Formula  Space group  Functional  Remark  Formation energy [eV/atom]
HfMoTa$_2$Si$_4$  Pmmm, orthorhombic  vdW-DF-cx  doubtful: it includes the strain energy of another functional's geometry  -0.3
HfTiMn2Cu8Ga4  I4/mmm  r²SCAN  -  -0.2
Ti$_5$Ru$_7$  P$\bar{3}$m1, trigonal  PBEsol  -  -0.3
TiW$_3$Si$_2$C$_6$  P3m1, trigonal  MACE-MPA-0 (machine-learned potential)  -  0.2